Computed values

(La, Nb)-codoped t-ZrO₂ (P42/nmc) with dopants on 6.25% and 6.25% of cation sites, respectively, fully relaxed, single Zr₂₈La₂Nb₂O₆₄ SQS by HSE06 on r²SCAN+rVV10 geometries (remark: not checked against measurements) -> calculated band gap (counting any defect levels) 4.83 eV
ZrO₂ in the tetragonal P42/nmc structure with Sb replacing 18.8% of the cations, charge-balanced by vacancies on 4.69% of the O sites, fully relaxed, single Zr₂₆Sb₆O₆₁ SQS by DFT-HSE06 (remark: not checked against measurements; the tetragonal cell is distorted, and is tetragonal only on average) -> calculated band gap (counting any defect levels) 4.07 eV
Hf₀.₅Zr₀.₅O₂ (Pca2₁) doped with Ce at 12.5% of the cation sublattice, (001) epitaxial film, -2% biaxial strain, alloy modeled by one Hf₁₄Zr₁₄Ce₄O₆₄ SQS by HSE06 on r²SCAN+rVV10 geometries (remark: not checked against measurements) -> calculated band gap (counting any defect levels) 4.00 eV
Al-doped wurtzite Ga₀.₇₅Sc₀.₂₅N with Al on 33.3% of cation sites, fully relaxed, single Ga₂₀Al₁₆Sc₁₂N₄₈ SQS by HSE06 on r²SCAN+rVV10 geometries (remark: this method missed its lab check) -> calculated band gap (counting any defect levels) 4.29 eV
Hf₀.₅Zr₀.₅O₂ (Pca2₁) doped with Si at 6.25% of the cation sublattice, 0% biaxially strained (111) film, disorder represented by a single Hf₁₅Zr₁₅Si₂O₆₄ SQS, concerted polarization flip via Pbcm as the oxygens pass between cations from one side of their plane to the other by HSE06 on r²SCAN+rVV10 geometries -> calculated band gap (at the transition state) 5.55 eV
polar orthorhombic (Pca21) ZrO2 with Ga on 6.25% of the cation sites and compensating vacancies on 1.56% of the O sites, stress-free, one quasi-random Zr30Ga2O63 cell by DFT (LDA) (remark: not checked against measurements) -> calculated band gap (counting any defect levels) 3.60 eV
rutile modification of TiO₂, epitaxial (001) film with 50% of the strain needed to match RuO₂, P42/mnm symmetry by HSE06 on r²SCAN+rVV10 geometries (remark: not checked against measurements) -> calculated band gap 3.43 eV
zinc blende ZnO with Mg on 58.3% of the cation sites, stress-free, one quasi-random Mg28Zn20O48 cell by HSE06 on r²SCAN+rVV10 geometries (remark: this method missed its lab check) -> calculated band gap (counting any defect levels) 3.81 eV
tetragonal (P42/nmc) HfO2 with Lu on 6.25% of the cation sites and Nb on 6.25% of the cation sites, stress-free, one quasi-random Hf28Lu2Nb2O64 cell by HSE06 on r²SCAN+rVV10 geometries (remark: not checked against measurements) -> calculated band gap (counting any defect levels) 4.86 eV
polar orthorhombic (Pca21) ZrO2 with Lu on 6.25% of the cation sites and compensating vacancies on 1.56% of the O sites, stress-free, one quasi-random Zr30Lu2O63 cell by HSE06 on r²SCAN+rVV10 geometries (remark: not checked against measurements) -> calculated band gap (counting any defect levels) 4.85 eV
layered hexagonal (held flat) Al0.75Sc0.25N with La on 8.33% of the cation sites, clamped to the wurtzite phase's (0001) plane at +1% biaxial strain, one quasi-random Al32Sc12La4N48 cell by HSE06 on r²SCAN+rVV10 geometries (remark: this method missed its lab check) -> calculated band gap (counting any defect levels) 2.51 eV
WSe₂ (bottom)/H-MoSTe (top) bilayer with AbA CaC stacking and Te-Mo-S planes in ascending order, site order bottom to top, uppercase = anion, coherently strained layers by optB86b-vdW (remark: not checked against measurements) -> calculated band gap 0.99 eV